DFT results

HSE06 run on Mg15CdO16 [P4/mmm, no. 123] finished: volume = 9.6 Å³ per atom
r²SCAN+rVV10 run on Tl2LaCl5 [Pnma], (011) surface finished: surface energy = 0.29 J/m²